| compound | symmetry | system | theory | remark | result |
|---|---|---|---|---|---|
| trirutile Bi2MgO6 | - | - | SCAN+rVV10 | - | calculated gap between filled and empty levels 0.025 eV |
| AgPt2Se4 | P2/m | - | PBEsol | - | calculated gap between filled and empty levels 0.160 eV |
| Al3In5PSb7 | Pm | Vac_{In}⁰ center (site 5 of 5), 32-atom cell | LDA | - | calculated gap between filled and empty levels 0.000 eV |
| CoAsO4 | Pnc2 | Vac_{Co}⁰ center, 48-atom cell | PBEsol | - | calculated gap between filled and empty levels 0.000 eV |
| ZnHg3Cd2S6 | P3m1 | As_{S} center (site 5 of 6), 1 in 24 | PBE0 | - | calculated gap between filled and empty levels 0.000 eV |
| ZnCd5Se2Te4 | P3m1 | As_{Te} center (site 2 of 4), 1 in 16 | HSE06 | - | calculated gap between filled and empty levels 0.000 eV |
| SnWS4 | P-3m1 | - | r²SCAN-L | - | calculated gap between filled and empty levels 0.000 eV |
| SbP5 | Cm | Vac_{P}⁰ center (site 2 of 5), 60-atom cell | r²SCAN+D3(BJ) | - | calculated gap between filled and empty levels 0.000 eV |
| hexagonal WSi2 | P6222 | vanadium replacing silicon, 1 in 18 | HSE06 | doubtful: the moment doesn't fit the electron count, so bands are partly filled on this k-mesh | calculated gap between filled and empty levels 0.000 eV; net spin moment of the cell 1.75 μB; largest spin moment on one atom 1.707 μB |
| FeSi-type RuSi | P213 | Te substituting for Si, 1 in 16 | LDA | - | calculated gap between filled and empty levels 0.000 eV |
| M'-TaLuO4 | - | Au_{Ta} center, 1 in 4 | HSE06 | - | calculated gap between filled and empty levels 3.147 eV |
| BiK3O4 | P-1 | - | TM | - | calculated gap between filled and empty levels 1.605 eV |